DFT results

Pt_ad on free-standing monolayer PdSe₂ (pentagonal) by r2SCAN+rVV10 => charge state with the lowest formation energy at midgap E_F 0.00 e
free-standing 2H-WSe₂ monolayer with Zn at the Se site by r2SCAN+rVV10 => charge state with the lowest formation energy at midgap E_F 0.00 e
Fe on Mo's site beside O on S's site in free-standing monolayer 2H-MoS2 by dielectric-dependent range-separated hybrid r2SCAN (remark: a charge is only barely stable) => charge state with the lowest formation energy at midgap E_F 0.00 e, maximum stable charge state 1 e, lowest accessible stable charge state q -2 e